Simulation summary

compound  symmetry  theory  result
EuRu4B4  P42/n, No. 86  DFT-PBE  shear modulus 91 GPa; E 240 GPa
K2Fe2F13  P-1, No. 2  DFT (r2SCAN)  ΔEf -2.20 eV per atom